Computed values

With DFT (r2SCAN), we obtain for hexagonal LuScO$_{3}$ (#185) a compression modulus of 168 GPa. With r2SCAN+U, we obtain for hexagonal CoFe$_{4}$In$_{3}$O$_{12}$ (#194) a compression modulus of 188 GPa. Calculations on trigonal Ti$_{2}$Co$_{6}$NiSi$_{3}$ (#164) with DFT (r2SCAN) yield a compression modulus of 206 GPa. Calculations on Co3Te4 (Fd-3m) with DFT (r2SCAN) yield a compression modulus of 63 GPa. With DFT (r2SCAN), we obtain for monoclinic PbY$_{2}$ZrO$_{6}$ (#5) a compression modulus of 128 GPa. With DFT (r2SCAN), we obtain for monoclinic V$_{3}$O$_{4}$ (#13) a compression modulus of 137 GPa. Calculations on trigonal CoIn$_{2}$Te$_{4}$ (#164) with r2SCAN+rVV10 yield a compression modulus of 30 GPa. With DFT (r2SCAN), we obtain for MgCo2Sn (Fm-3m) a compression modulus of 99 GPa. With DFT (r2SCAN), we obtain for HoMn12 (I-4m2) a compression modulus of 67 GPa. Calculations on orthorhombic Fe$_{2}$O$_{3}$ (#24) with r2SCAN+U yield a compression modulus of 172 GPa. Experiment gives Fe2O3 (hematite, R-3c) a bulk modulus of 206.6 GPa (298 K, adiabatic). With r2SCAN+rVV10, we obtain for tetragonal Y$_{2}$MgS$_{4}$ (#119) a compression modulus of 81 GPa. With DFT (r2SCAN), we obtain for orthorhombic MnFeAl$_{2}$ (#47) a compression modulus of 115 GPa. Calculations on orthorhombic HgSn$_{2}$SbAs (#74) with r2SCAN+rVV10 yield a compression modulus of 49 GPa. Calculations on LaMn2N2 (P-3m1) with DFT (r2SCAN) yield a compression modulus of 133 GPa. Calculations on tetragonal MgBeSe$_{2}$ (#122) with DFT (r2SCAN) yield a compression modulus of 63 GPa. Calculations on orthorhombic NH$_{4}$CuF$_{3}$ (#43) with r2SCAN+U yield a compression modulus of 58 GPa.